Computed values

BaAg2CuF6 (space group P21/c, monoclinic) by r²SCAN+U => average Ag Bader charge 0.76 e, average Ba Bader charge 1.71 e, average Cu Bader charge 1.43 e, average F Bader charge -0.78 e